DFT results

CN overlayer on the Al/Cu-terminated θ-CuAl₂(101) surface, 1.41 nm² surface supercell
functional: optB88-vdW//rev-vdW-DF2
remark: not checked against measurements; the surface itself rearranges
average formation energy per adsorbate at a coverage of 4.3 nm⁻², relative to gas-phase CH₄, NH₃ and H₂: 2.14 eV